{"compound": "La₅Si₂O₁₂", "space_group": "C2/m, no. 12", "method": "DFT-PBEsol", "density of states N(E) averaged over approximately EF ± 0.4 eV [states/eV per atom]": 0.576}
{"compound": "Ti3MoC3N", "space_group": "R3m", "system": "-1.5% biaxial strain in the (10-10) plane", "method": "PET-MAD-S 1.6 (machine-learned potential)", "cell volume per atom [Å³ per atom]": 9.9}
{"compound": "Ni₃Au₃Sn₂", "space_group": "Pm, no. 6", "system": "ε_biax = +1.6% in the (001) plane", "method": "DFT (r2SCAN)", "cell volume per atom [Å³ per atom]": 15.8}
{"compound": "Sn₄SSe₆Te", "space_group": "P3m1, no. 156", "system": "+1.5% axial strain in the [112̄0] direction", "method": "r²SCAN+D3(BJ)", "strain averaged over the two transverse directions [%]": -0.469}